DFT results

YMn3Al4O12 [Im-3]
functional: the RPA on the spins' coupling (on r2SCAN+U's orbitals)
lead of parallel spins by the RPA: -12 meV per magnetic atom